bilayer of WSSe (Se-W-S from the bottom) on WSSe (S-W-Se from the bottom) sliding from AbA BcB to AbA CaC stacking, -2% in-plane biaxial strain, sites labeled bottom to top, uppercase for anions and lowercase for cations by rev-vdW-DF2 (remark: not checked against measurements; sensitive to the choice of valence shells) → energy of a shear domain wall (Frenkel-Kontorova model) 0.956 eV/nm, energy of a tensile domain wall (Frenkel-Kontorova model) 1.501 eV/nm, width of a tensile domain wall (Frenkel-Kontorova model) 7.45 nm
untwisted (0°) bilayer GaS under in-plane interlayer translation from AbbA BccB to AbbA CaaC, compressed along the stacking direction at 1 GPa, stacking written bottom first, anions in caps by optB86b-vdW (remark: not checked against measurements) → energy of a shear domain wall (Frenkel-Kontorova model) 0.864 eV/nm, energy of a tensile domain wall (Frenkel-Kontorova model) 1.394 eV/nm, width of a tensile domain wall (Frenkel-Kontorova model) 5.53 nm
bilayer of BiTeBr (Br-Bi-Te from the bottom) on BiTeBr (Te-Bi-Br from the bottom) sliding from AbC AcB to AbC BaC stacking, sites labeled bottom to top, uppercase for anions and lowercase for cations by rev-vdW-DF2 (remark: not checked against measurements; sensitive to the choice of valence shells) → energy of a shear domain wall (Frenkel-Kontorova model) 0.474 eV/nm, energy of a tensile domain wall (Frenkel-Kontorova model) 0.781 eV/nm, width of a tensile domain wall (Frenkel-Kontorova model) 4.84 nm